r2SCAN meta-GGA predicts that CuAu5Ga2 in I4/mmm has a formation energy of 0.0 eV per atom.
BEEF-vdW gives hexagonal NiSn in P6_3/mmc (lattice fixed to that of IrSn) a frequency of the lowest Γ-point optical mode (negative values denote imaginary frequencies) of 94.75 cm^-1.
DFT (PBEsol) predicts that tetragonal Cs2MoOF5 in I4mm (biaxial ε∥ = -3.6%, (001) plane) has a max. atomic spin moment ms of 0.505 Bohr magnetons, an E_strained − E_unstrained of 4.122 meV/atom and a mean in-plane stress σ∥ (positive = tensile) of -0.911 GPa.
DFT (PBEsol) predicts that cubic Ba2MgSbO6 in Fm-3m (remark: doubtful) has a λe-ph of 0.148 and a 300 K electron mean free path of 4.800 nm.
optB88-vdW predicts that cubic YOF in F-43m (remark: without LO-TO splitting) has a highest Γ-point phonon frequency of 422 cm^-1.
M06-SX predicts that tetragonal BSi2P in I-42d (under 12 GPa) has a calculated band gap Eg of 0.7 eV.
DFT (PBEsol) predicts that orthorhombic CoAu5 in Cmmm (remark: not the ground state) has a bulk modulus B of 172 GPa.
r2SCAN meta-GGA predicts that monoclinic Sn3SeS2 in C2/m has a Γ-point frequency of the computational cell's topmost phonon branch of 197.1 cm^-1.